Compound; Case; Theory; Shortest Ir–Te bond length, q = 0 [Å]; off-center distance of the Ir dopant, charge state 0 [Å]
monoclinic As₂Te₃; substitutional Ir impurity at the As site (Ir_As), 4i Wyckoff site, 6 Te neighbours, mean distance 2.87 Å; r²SCAN+rVV10; 2.62; 0.17